With r2SCAN, we obtain for cubic Ge₃P₄ (#215) a volume of 20.4 Å³/atom.

With r2SCAN, we obtain for monoclinic BaSrLa₄Be₂O₁₀ (#4) a net magnetic moment of 0.00 μB/atom.

With r2SCAN, we obtain for Ho₃Ga₅O₁₂ garnet a shear modulus of 92 GPa and a Young's modulus of 237 GPa.

Calculations on monoclinic LuTa₃O₉ (#11) with r2SCAN yield a bulk modulus of 154 GPa.

Calculations on the orthorhombic YTi₂N₃(010) surface (#71) with r2SCAN yield an adsorption energy of whole H2 in r2SCAN of -0.09 eV.

Calculations on the C49-titanium disilicide(131) surface (slab: large) with r2SCAN yield an adsorption energy of H by r2SCAN of -0.30 eV, an adsorption energy of Cl by r2SCAN of -1.52 eV and an adsorption energy of H less that of Cl by r2SCAN of 1.22 eV.

Calculations on hexagonal Rb₂Se₂ (#189) with r2SCAN yield a volume of 39.4 Å³/atom.

With r2SCANh, we obtain for tetragonal Zn₈Ga₁₅Ge₈SbN₃₂ (#82) a net magnetic moment of 0.00 μB/atom.

With r2SCAN, we obtain for rhombohedral Sr₃MoO₆ (#148) a formation energy of -2.86 eV/atom.

Calculations on the monoclinic ScTi₅N₆(101̄) surface (#12) with BEEF-vdW, on RPBE's structures yield an adsorption energy of O by BEEF-vdW of -0.52 eV.

Calculations on K2Ag2SnTe4 (Fmm2) with HSE06 yield a theoretical band gap of 0.99 eV.

With r2SCAN, we obtain for the D8m pentatungsten trisilicide(112) surface a surface energy of 2.07 J/m2.

With r2SCAN, we obtain for the hexagonal LaGa₂(101̄2) surface (#191) a work function of 3.20 eV.

Calculations on the tetragonal SmFe₄Al₈(211) surface (#139) with r2SCAN yield a surface energy of 1.85 J/m2.

Calculations on orthorhombic Cd₂SnO₄ (cadmium stannate) (#55) with DD-r2SCANH with spin-orbit coupling yield a theoretical band gap of 2.86 eV.

Calculations on monoclinic GaAlO3 (C2/m) with r2SCAN+rVV10 yield a volume of 9.9 Å³/atom.

With the study of adsorption in HSE06 (starting from r2SCAN's structures), we obtain for the (010) surface of monoclinic SmTaO₄ (samarium tantalate) (#13) an adsorption energy of OH by HSE06 of 2.05 eV.

With RPBE, we obtain for the antiperovskite Sc₃InN(100) surface (#221) an adsorption energy of H by RPBE of -0.75 eV.

Calculations on rhombohedral MgCN₂ (magnesium cyanamide) (#166) with r2SCAN yield a shear modulus of 31 GPa and a Young's modulus of 85 GPa.

Calculations on tetragonal TiTaC₂ (#123) with r2SCAN yield a shear modulus of 229 GPa and a Young's modulus of 549 GPa.

Calculations on rhombohedral Th₃AsN₃ (#160) with r2SCAN+rVV10 yield a theoretical band gap of 1.24 eV.

Calculations on orthorhombic Sc₃AsS (#62) with r2SCAN yield a density of 4.19 g/cm³, an energy above competing phases of 31 meV/atom, a cohesive energy of 5.06 eV/atom and a states at Fermi level of 0.62 per eV per atom.

With r2SCAN, we obtain for trigonal Li₄Ag₄In (#164) a formation energy of -0.19 eV/atom.

With r2SCAN+rVV10, we obtain for Sc2(CN2)3 (R-3c) a bulk modulus of 87 GPa.